First-principles data

Q: What does ωB97M-V/SMD//B3LYP-D4 give for the first transition state in the aqueous cleavage of the Si-N bond of Si(CH3)2(NH2)-NHSiH3 (a cluster model of SiCN) by two HF (3 further explicit waters, etchant at 1 mol/L, its parts already together, associative path; at this point: Si-F forms and H transfer)?
A: The Wiberg bond index of the Si–N bond to the leaving group is 0.79, the IAO atomic charge at the Si centre is 1.59 e, the leaving N atom charge (IAO) is -1.15 e and the Wiberg index for the partially formed Si-F bond is 0.15.

Task: estimate the r²SCAN + T-matrix result for a substitutional barium impurity at the gallium site (Ba_Ga) in beta-gallium sesquioxide (Ga tetrahedral site, q = -1) (remark: not checked against measurements; the defect's scattering is probably a little low; a charged defect's resonance can depend on the cell's size).
Answer: lowest frequency of resonant phonon scattering, identified from phase shifts, sharp or broad 1.8 THz

Q: What does r²SCAN+rVV10 give for SnS-type Janus monolayer Ge2SSe having Ge–S atoms on the top face and Ge–Se atoms on the bottom face (polarization flipped uniformly across the cell, lattice held fixed, s = path length covering all atoms) (remark: not checked against measurements; the gap closes away from the polar form, so it's sensitive to the k-mesh)?
A: The ΔE at s = 1.67 Å relative to the starting configuration is 340.7 meV per 4-atom cell, the ΔE at s = 1.95 Å relative to the starting configuration is 53.1 meV per 4-atom cell and the ΔE at s = 2.15 Å relative to the starting configuration is 0.2 meV per 4-atom cell.

Task: estimate the PBEsol ΔSCF on r²SCAN+rVV10 geometries result for a surface Zn atom (bonded to 4 O; 1.3 Å below the adsorbate-free surface's top heavy atom; one of 2 alike) beside the adsorbed product of the step O-SnMe3* + H2O → O-SnMe2(OH)* + CH4 (earlier: SnMe4 binds at O-H and loses Me as CH4) on hydroxyl-covered wurtzite-type ZnO(0001) bearing 5.6 bridge-bonded OH groups per square nanometer (0.92 nm⁻² coverage) (remark: its lab check passed, but had no case like this; the slab has an unscreened polarization field; the slab's own field lowers the top's lines by roughly 0.2 eV against the substrate's; the product may have lower forms).
Answer: Zn 2p3/2 CLS relative to the substrate component 0.34 eV

Task: estimate the r²SCAN+rVV10 result for a free-standing rutile (P42/mnm) SnO2(110) slab with 4 cation layers (2×1 slab, both faces treated alike, 1 × (2 N substituting 3 O) per face, per 43 Å² cell) (remark: not checked against measurements).
Answer: average bond length in cation layer 1 from the surface (averaged over both surfaces) 2.062 Å and average bond length in cation layer 2 from the surface (averaged over both surfaces) 2.062 Å

Q: What does HSE06 + one-dimensional multiphonon theory give for a defect pair of a substitutional nitrogen impurity at the oxygen site and an indium vacancy (N_O–V_In) in bixbyite diindium trioxide [Ia-3, #206] (In sublattice position coordinated by 6 O atoms, mean separation 2.19 Å, total spin magnetization 1 μB (charge state +3), 0 μB (charge state +2)) (remark: it has rearranged away from the named sites; one charge is never the lowest (negative U); the same atoms are lower as another defect; other routes probably dominate; such values missed their lab check badly, and real capture can be far faster)?
A: The direct MPE electron capture cross section at 300 K (initial charge +3) is 9.2e-18 cm², the direct MPE electron capture cross section at 150 K (initial charge +3) is 7.4e-19 cm², the direct MPE electron capture cross section at 450 K (initial charge +3) is 6.3e-17 cm², the electron trapping coefficient at 300 K via direct multiphonon emission, trap charge state +3 prior to capture is 2.3e-10 cm³/s and the apparent activation energy for thermally activated electron capture, from σn(T) near 300 K, capture at charge +3 is 0.12 eV.

Task: estimate the r²SCAN on r²SCAN+rVV10 geometries result for a surface O atom (bonded to Ir, and to W of the adsorbate; 0.8 Å above the adsorbate-free surface's top heavy atom) beside intact adsorbed WOCl4 on Ir(111)-(2×2) with 0.25 ML of O in fcc sites (0.98 nm⁻² coverage) (remark: partly dissociated, with a bond stretched by over 18%; at best metastable, as a reacted form is lower; a bond of the surface opens).
Answer: O Bader charge (ground state) -0.95 e and final-state partial charge on O from Bader analysis, including the charge of the core hole -0.66 e

Task: estimate the harmonic transition-state theory on r²SCAN+rVV10//rev-vdW-DF2 result for the reaction Ta(N(CH3)2)4(NH2)* → Ta(N(CH3)2)3(NH2)* + N(CH3)2* on N-terminated ε-TaN(10-11) (remark: the same calculation in rev-vdW-DF2 missed its lab check on barriers).
Answer: log10(k1/s⁻¹), forward step, T = 200 °C 5.8, log10(k1/s⁻¹), forward step, T = 300 °C 7.0, log10(k1/s⁻¹), forward step, T = 400 °C 7.8 and log10 of the reverse reaction rate per site in s⁻¹ at unit coverages and 300 °C -13.5

Task: estimate the RPBE//r²SCAN+rVV10 result for diamond(100)-(2×1), with one H on each dimer atom, after replacing 11.9 H per nm² by F (1.01 nm² cell) (remark: r2SCAN+rVV10 missed its lab check on level shifts).
Answer: surface-modification-induced change in vacuum level relative to the electrostatic potential at the slab center 3.16 eV

Q: What does PBEsol give for polar orthorhombic (Pca21) HfO2 with Si on 6.25% of the cation sites and Ti on 6.25% of the cation sites (zero stress, single Hf28Si2Ti2O64 SQS, single domain, axis 1 ∥ long axis, axis 3 ∥ P (fluorite reference)) (remark: not checked against measurements; the polar phase is strongly distorted; uncertain, as one strain is very soft)?
A: The piezoelectric coefficient d33 is -8.2 pm/V, the piezoelectric coefficient d31 is -16.2 pm/V, the piezoelectric coefficient d32 is 4.3 pm/V, the piezoelectric coefficient d15 is -18.4 pm/V and the piezoelectric coefficient d24 is 14.5 pm/V.

Task: estimate the transition-state theory with Eckart tunneling on PW6B95-D3(BJ)//ωB97X-D3(BJ) result for the reaction CrO2Cl2(g) + Si2Cl6(g) → CrO2(SiCl3)Cl(g) + SiCl4(g) (remark: not checked against measurements).
Answer: log₁₀ of the rate coefficient in cm³ molecule⁻¹ s⁻¹ at 100 °C in the high-pressure limit -43.3, log₁₀ of the rate coefficient in cm³ molecule⁻¹ s⁻¹ at 200 °C in the high-pressure limit -37.4, log₁₀ of the rate coefficient in cm³ molecule⁻¹ s⁻¹ at 300 °C in the high-pressure limit -33.6 and log₁₀ of the rate coefficient in cm³ molecule⁻¹ s⁻¹ at 400 °C in the high-pressure limit -30.8

Task: estimate the RPBE ΔSCF on r²SCAN+rVV10 geometries result for a surface Ti atom (bonded to 5 N, and to Zn of the adsorbate; level with the adsorbate-free surface's top heavy atom; one of 2 alike) beside the adsorbed product of the step ZnEt2 → ZnEt* + Et* on bare TiN (100) substrate (0.86 nm⁻² coverage) (remark: its lab check passed, but had no case like this; its calibration, in a metal, may not carry over; the product may have lower forms).
Answer: Ti 2p3/2 BE (vs. EF, one-point calibration to experiment) 454.70 eV

Task: estimate the rev-vdW-DF2 result for Co(cyclo[C(CHCH3)CHCHCHCH])(EtCp) adsorbed on Co/Si-terminated CoSi2(110).
Answer: q_ads (Bader) -1.40 e, ΔΦ_ads at an area of 1.62 nm² per adsorbate -1.09 eV and wavenumber of the stiffest harmonic adsorbate mode 3138 cm⁻¹

Task: estimate the ωB97M-V with measured sublimation enthalpies result for the reaction Cu(acac)2(g) → Cu(s) + 3/2 Hacac(g) + 1/2 CH2CO(g) + 1/2 C2H2(g) + 1/2 CO(g) (Hacac: acetylacetone (enol), acac: acetylacetonate) (remark: this method missed its lab check).
Answer: ΔH(298 K) of reaction 1.57 eV

Q: What does r2SCAN give for a Ga atom (bonded to 4 O; 2.90 Å from the defect) at interstitial H (charge +1; as a hydroxyl; nearest metals Zn at 2.4 Å, Ga at 2.5 Å, Ga at 2.8 Å, Ga at 2.8 Å and Ga at 2.9 Å) in amorphous Ga-Zn oxide (Ga:Zn = 2:1) (remark: not checked against measurements; a learned potential made the glass; includes a lasting rearrangement of the glass; without the cell's charged background, about 0.2 eV higher per unit of positive charge; with the core hole its sign may differ)?
A: The initial-state gallium 1s core-electron binding energy minus its mean value in the film without defects is 0.49 eV and the Ga 1s BE shift (initial state only, same atom, defective minus pristine) is 0.18 eV.

Task: estimate the HSE06 result for a defect pair of antisite carbon on the silicon sublattice and a substitutional scandium impurity at the silicon site (C_Si–Sc_Si) in 4H-carborundum [P63mc, #186] (4H polytype, charge 0, spin 1/2, on the hexagonal site of Si and the quasi-cubic site of Si, about Cs symmetry, nucleus: Sc with 4 C at 2.10 to 2.23 Å, part of the defect, 3.0 Å from the atom with the most spin) (remark: transition-metal guests' couplings missed their lab check).
Answer: a_iso(⁴⁵Sc) 2.99 MHz and b(⁴⁵Sc) (where A∥ = a + 2b) 1.55 MHz